P21/c HfO2 with 9.38% of the cations replaced by Al and 9.38% by V, fully relaxed, single Hf26Al3V3O64 SQS | PBEsol (remark: not checked against measurements) | shortest edge of the pseudocubic cell: 5.056 Å | middle edge of the pseudocubic cell: 5.061 Å | longest edge of the pseudocubic cell: 5.307 Å
ordered Hf0.5Zr0.5O2 (No. 7), W-C pair (W_Hf–C_O), polar orthorhombic phase, Hf and Zr in alternate (001) planes, charge +1, spin 1/2, on the O site with 2 Hf and 1 Zr at a mean 2.11 Å, about C1 symmetry, nucleus: W with 1 C at 1.85 Å and 6 O at 1.99 to 2.28 Å, part of the defect, 1.85 Å from the atom with the most spin | HSE06 (remark: transition-metal guests' couplings missed their lab check; this charge is never the stable one; much of the isotropic part may be the PAW potential's error; the PAW potential made test molecules' isotropic parts too large; the orbital term is left out, and may be large; the isotropic part lacks core polarization; in a test radical the isotropic part was over 25% off the all-electron value) | isotropic ¹⁸³W hyperfine coupling a: -45.6 MHz
zinc oxide (ZnO) (No. 186), wurtzite phase, strained uniaxially along the (0001) normal, zero transverse strain | r²SCAN | longitudinal modulus (at small strain): 220 GPa
4H-SiC, C-Ti pair (C_i–Ti_Si), 4H polytype, charge -1, spin 1/2, on the quasi-cubic site of Si, about Cs symmetry, nucleus: Ti with 5 C at 1.91 to 2.09 Å, part of the defect, 1.91 Å from the atom with the most spin | PBEsol on HSE06 geometries | net spin on the atom (in its Voronoi cell): 0.164 electrons